PBE gives a 2D sheet of ordered WSe0.5Te1.5 (remark: doubtful) a VBM depth below vacuum of 4.63 eV.